First-principles data

According to B3LYP-D4/C-PCM, the aqueous cleavage of the Si-O bond of Si(OH)3-OPO(OH)2 (a cluster model of phosphosilicate glass) by F⁻ (3 additional explicit water molecules, 1 M etchant, associative mechanism) (remark: this method missed its lab check) has a ΔG at 25 °C from the lower to the upper of the two points defining the ωB97M-V barrier of 44.6 kJ mol⁻¹.

According to B3LYP-D4/C-PCM, the aqueous cleavage of the Si-N bond of SiF3-N(SiH3)2 (a cluster model of silicon nitride) by water (helped by H2SO4) (3 further explicit waters, etchant at 1 mol/L, its parts already together, associative path) (remark: this method missed its lab check; ωB97M-V's Si-N barriers are far below those from measured etch rates) has a ΔG at 25 °C from the lower to the upper of the two points defining the ωB97M-V barrier of 38.6 kJ mol⁻¹.

At the B3LYP-D4/C-PCM level, Si–H oxidation in Si(SiH$_{3}$)$_{2}$F–H (Si cluster model) by H$_{2}$O$_{2}$(aq) (3 additional explicit water molecules, 1 M etchant, stepwise oxidation) (remark: this method missed its lab check) shows a ΔG at 25 °C from the lower to the upper of the two points defining the ωB97M-V barrier of 95.2 kJ mol⁻¹.

According to B3LYP-D4/C-PCM, aqueous-phase scission of the silicon–tin bond in Si(OH)$_{3}$-SnH$_{3}$ (a molecular model for SiGeSn) by the F⁻ ion (3 additional explicit water molecules, 1 M etchant, associative mechanism) (remark: this method missed its lab check) has a ΔG at 25 °C from the lower to the upper of the two points defining the ωB97M-V barrier of 36.3 kJ mol⁻¹.